DFT results

We ran r2SCAN+rVV10 on MoO2Cl2 adsorbed on clean Rh(111) (0.99 nm² surface unit cell) (remark: r2SCAN+rVV10's magnetism here may be an artefact) and found that its shortest distance from the molecule's Mo to the surface's Rh is 2.66 angstrom, its shortest distance from the molecule's Cl to the surface's Rh is 2.37 angstrom, its shortest distance from the molecule's O to the surface's Rh is 2.08 angstrom, its maximum adsorption-induced Mo–Cl bond stretching in the molecule is 10 % and its Bader charge of the adsorbate is -0.57 e.